Computed values

formula, symmetry, case, theory, off-center displacement of Sc (charge state +1) [Å]
hafnium zirconate (HfZrO₄), Cmmm, scandium substituting for hafnium (Sc_Hf), hybrid DFT (HSE06), 0.22